{"formula": "ordered MgSn0.5Si0.5N2", "sg": "I-4, no. 82", "xc": "PET-OMAD-S+D3(BJ) (machine-learned potential)", "shear modulus (Hill average) [GPa]": 63.46, "Young's modulus (Hill average) [GPa]": 167.4, "elastic constant C11 [GPa]": 223.4, "elastic constant C12 [GPa]": 103.4, "elastic constant C13 [GPa]": 140.0, "elastic constant C33 [GPa]": 173.8}
{"formula": "zirconium tin sulfide ZrSnS4", "sg": "P-4m2, no. 115", "xc": "DFT (LDA)", "remark": "doubtful", "density of states within about 0.2 eV of the Fermi level [states/eV per atom]": 0.129}